First-principles data

Calculations on a N3≡Si• dangling bond near the Si3N4/GaN(1-100) interface (4.5 Å from interface 1 on the amorphous Si3N4 side) with HSE (remark: one site in one model; shallow levels aren't counted) yield a stable charge state across the GaN band gap of 1 e.